First-principles data

The (100) surface of anatase HfO2 [I41/amd] (4.0 Å film) was studied in MACE-MPA-0 (machine-learned potential), where its E_surf equals 0.87 J/m^2.
Within PBE, the (11-20) surface of InBP2 [R3m] (7.3 Å film) (remark: doubtful: it includes the strain energy of another functional's geometry) is found to have an E_surf of 0.03 J/m^2.